Q: What does r²SCAN give for Pb3MgSe2S2 (I4/mmm)?
A: The volume per atom is 26.2 Å3/atom.

Task: estimate the r²SCAN result for Co3PtGa5 (R3m).
Answer: magnetization M 0.00 μB per atom

Q: What does r²SCAN give for hexagonal TaMo4N3 (#187)?
A: The enthalpy of formation is -0.58 eV per atom.

Q: What does Boltzmann equation in PET-MAD, on a structure that the potential relaxed and DFT didn't give for orthorhombic Cs2Hg2ZnSnAs4 (#21) (temperature: 300)?
A: The mean phonon thermal conductivity κ_ph at 300 K from the Peierls-Boltzmann equation with a learned interatomic potential is 0.60 W/m·K, the lattice thermal conductivity (LTC) along the highest-LTC direction, MLFF-based BTE, 300 K is 0.85 W/m·K, the smallest eigenvalue of κ_lat (ML potential, phonon BTE, T = 300 K) is 0.24 W/m·K, the MLIP-based Boltzmann-transport lattice thermal conductivity anisotropy (highest/lowest direction) at 300 K is 3.47, the mean lattice contribution to the thermal conductivity at 300 K with all elements monoisotopic (Boltzmann equation, machine-learnt potential) is 0.61 W/m·K and the average fractional linewidth Γ/ω at T = 300 K from the phonon BTE with an ML potential is 3.31 %.

Q: What does r²SCAN+rVV10 give for a (211)-oriented cubic ThRu3C surface (#221)?
A: The surface energy per unit area is 2.69 J/m^2.

Task: estimate the r²SCAN result for cubic GeSi4Se6 (#216).
Answer: volume per atom 27.5 Å3/atom

Task: estimate the r²SCAN result for a (210)-oriented cubic MoRuGe surface (#216).
Answer: work function 4.38 eV

Task: estimate the r²SCAN result for the (100) surface of AlP (Iba2).
Answer: ionization potential 6.00 eV

Q: What does r²SCAN+rVV10 give for rhombohedral Ir4Sb9As3 (#146)?
A: The calculated band-gap energy is 0.30 eV.

Task: estimate the r²SCAN result for a (01-12)-oriented 3R-CuScO2 surface.
Answer: ionization potential 4.75 eV

Task: estimate the DD-RSH-CAM with spin-orbit coupling result for trigonal YAlN2 (#152).
Answer: calculated lowest direct band-to-band transition energy minus band gap in DD-RSH-CAM 0.25 eV

Task: estimate the r²SCAN+rVV10 result for a (111)-oriented orthorhombic CsPbF3 surface (#38).
Answer: surface energy per unit area 0.20 J/m^2

Task: estimate the r²SCAN+U result for double perovskite La2NiIrO6.
Answer: magnetization M 0.10 μB per atom

Task: estimate the AMSET without the carriers' screening of phonons (r²SCAN's bands fitted to HSE06's, with spin-orbit coupling) result for tetragonal CdSb2 (#98) (temperature: 600, bands: hse06, carriers: holes, doping: 19).
Answer: intrinsic hole–polar-phonon scattering rate at 600 K 69.5 per ps and AMSET-predicted Seebeck coefficient α at n_h = 10¹⁹ cm⁻³ and T = 600 K 417 μV/K

Q: What does Meep, on r²SCAN with the gap of HSE06 give for 3R-MoS2 (R3m)?
A: The extinction ratio of the wire grid at 365 nm is 55.1 dB and the WGP transmittance at 365 nm is 58 %.

As measured, HgS (phase not stated) has an ionisation energy of 5.9 eV (photoelectric threshold).
Task: estimate the r²SCAN result for a (010)-oriented orthorhombic HgS surface (#62).
Answer: ionization potential 6.08 eV